Calculated properties

DD-PBE0 on HSE06 geometries predicts that the Al_C–V_C pair in C (Fd3̄m) (charge 0, spin 1/2, about Cs symmetry, nucleus: C with 3 C at 1.51 to 1.52 Å and 1 Al at 2.06 Å, 2.73 Å from the atom with the most spin, mean of 2 alike) has an isotropic ¹³C hyperfine coupling a of 58.9 MHz, an axial ¹³C hyperfine coupling b (A∥ = a + 2b) of 21.3 MHz and a net spin on the atom (in its Voronoi cell) of 0.188 electrons.
r2SCAN on HSE06 geometries gives the Ga_Si–Si_C pair in 4H-SiC (4H polytype, charge 0, spin 1/2, on the hexagonal site of Si and the quasi-cubic site of C, about Cs symmetry, nucleus: C with 4 Si at 1.87 to 1.89 Å, 3.1 Å from the atom with the most spin) (remark: in a test radical the isotropic part was over 25% off the all-electron value) an isotropic ¹³C hyperfine coupling a of 9.97 MHz and an axial ¹³C hyperfine coupling b (A∥ = a + 2b) of 3.01 MHz.
r2SCAN on HSE06 geometries gives the C_Al–C_Al pair in sapphire (Al₂O₃) (charge +3, spin 1/2, about C1 symmetry, nucleus: C with 3 O at 1.26 to 1.31 Å, part of the defect, 2.83 Å from the atom with the most spin) (remark: in a test radical the isotropic part was over 25% off the all-electron value) an isotropic ¹³C hyperfine coupling a of -0.21 MHz and an axial ¹³C hyperfine coupling b (A∥ = a + 2b) of 0.72 MHz.